{"compound": "Cr2RhPt", "space_group": "Cmmm, orthorhombic", "method": "PBEsol+SOC", "remark": "not the ground state; doubtful", "D(E) averaged from about 0.2 eV below to about 0.2 eV above EF [states/eV per atom]": 1.222}
{"compound": "WNi2", "space_group": "C2/m, monoclinic", "method": "PBEsol", "D(E) averaged from about 0.2 eV below to about 0.2 eV above EF [states/eV per atom]": 0.867, "Voigt–Reuss–Hill shear modulus [GPa]": 103.3, "E_VRH [GPa]": 275.2, "polycrystalline Poisson's ratio ν (Hill average)": 0.332, "longitudinal sound velocity vl (polycrystalline) [km/s]": 5.449, "transverse elastic wave velocity in the polycrystal [km/s]": 2.735}